Computed values

## Ag3NbSeTe3 (Ima2, no. 46), ordered, space group Cm, 42% unlike pairs
PBEsol results
directionally averaged hole effective mass (harmonic mean): 0.436 mₑ
E − E(R3m ordering): 2.769 meV/atom

## Au3Hg4 (I4/mmm, no. 139)
r2SCAN results
density: 15.69 g/cm3
nearest-neighbor distance averaged over all atoms: 2.838 angstrom
lattice constant a: 3.838 angstrom
unit cell dimension c: 20.03 angstrom
average distance from the Hg site to its 12 nearest neighbors: 3.164 angstrom

## Ta2Ru2SiGe (Pm, no. 6)
PBEsol results
density of electronic states g(E) within roughly 0.2 eV on either side of the Fermi level: 0.720 states/eV per atom

## ZrMoWO8 (Cm, no. 8), at p = 12 GPa
GW (G0W0 from PBE) results
calculated E_gap: 4.42 eV

## antimony telluride (R-3c, no. 167)
PET-OMAD-S (machine-learned potential) results
formation energy per atom: 0.00 eV/atom
experiment: Sb2Te3 (R-3m): formation enthalpy = -14 kcal/mol (reduced to 298 K from high-temperature data, EMF)

## PdNiGe2 (P21/m), -3.6% uniaxial strain along [001]
rSCAN results
density of electronic states g(E) within roughly 0.2 eV on either side of the Fermi level: 0.298 states/eV per atom

## Ag3Cu2NiSn2 (R3m, no. 160)
LDA results
average volume per atom: 15.5 Å^3/atom

## Sr3MgFe2O9 (P3m1, no. 156)
PBEsol results
maximum atom-resolved spin moment: 2.231 Bohr magnetons

## Na3BrI2 (Cm), Cm order with 50% unlike pairs
HSE06 results
remark: doubtful: it includes the strain energy of another functional's geometry
E − E(Imm2 ordering): 1.942 meV/atom

## Ti6NbWFe4 (I4/mmm, no. 139)
PBEsol results
average volume per atom: 13.8 Å^3/atom

## Y2Ir2Co (Immm, no. 71), at p = 15 GPa
PBEsol results
average volume per atom: 17.2 Å^3/atom

## NpAsTe (P4/nmm, no. 129)
WC results
density of electronic states g(E) within roughly 0.2 eV on either side of the Fermi level: 2.520 states/eV per atom
spin polarization around the Fermi energy: 92.09 %
maximum atom-resolved spin moment: 3.454 Bohr magnetons